Calculated properties

formula & system & theory & remark & electronic spin-state splitting E_quartet − E_doublet [eV] \\
\hline
gaseous CoH(cod)⁺ & doublet, rearranged, cation of: (1,5-cyclooctadiene)hydridocobalt & PBE0-D3(BJ)//ωB97X-D3(BJ) & a ground state's spin is unsure & 0.16 \\